According to HSE06, ordered TiSnTe1.5S0.5Se2 (space group P1) (remark: without LO-TO splitting) has a highest optical phonon frequency at Γ of 411 cm^-1.
At the CHGNet 0.3.0 (machine-learned potential) level, D022 VNi3 (space group I4/mmm) (+0.8% uniaxial strain along [001]) (remark: without LO-TO splitting) shows a highest optical phonon frequency at Γ of 188 cm^-1.